Simulation summary

When PbCO3 (Pnma) is measured, the band gap is 4.4 eV.
Q: What does HSE give for PbCO3 (lead carbonate) in R32?
A: The calculated bandgap is 4.49 eV.

In the lab, unstrained PtCu3 (ordered L1_2, Pm-3m) shows a band gap of 0 eV (metallic, no gap).
Q: What does TM give for L12 PtCu3 (+2% equibiaxial strain in (110))?
A: The calculated bandgap is 0.00 eV.

Q: What does r²SCAN give for ordered Zr0.75Ti0.25O2 in Pmm2?
A: The calculated bandgap is 3.03 eV.

Task: estimate the DFT-LDA result for Ta2MoSi2C5 in P3m1 (P3m1 site ordering, fraction of unlike pairs = 36%).
Answer: calculated bandgap 0.00 eV

Q: What does PBEsol+D3(BJ) give for TlOBr in Pmmn?
A: The calculated bandgap is 0.63 eV.

Task: estimate the PBEsol+SOC result for EuRu2SiP in I4mm.
Answer: calculated bandgap 0.00 eV

Q: What does GGA-PBEsol give for MnNi6Hg in P-6m2?
A: The calculated bandgap is 0.00 eV.

Task: estimate the GW (G0W0 from LDA) result for cubic cesium lead tribromide.
Answer: calculated bandgap 2.45 eV

Task: estimate the r2SCAN+rVV10 result for Ba2SbSnAs in P21/m (remark: doubtful: the gap is so narrow that the bands may be crossed or inverted).
Answer: calculated bandgap 0.03 eV

Task: estimate the HSE result for ordered Sr0.5Ca0.5Ni2F6 in C2/m (+1% equibiaxial strain in (001)).
Answer: calculated bandgap 6.32 eV

Task: estimate the HSEsol result for Pt4Pd4Ga in I4/mmm.
Answer: calculated bandgap 0.00 eV

Task: estimate the r²SCAN result for SrFeRhAs2 in F222 (I-4m2 configuration).
Answer: calculated bandgap 0.00 eV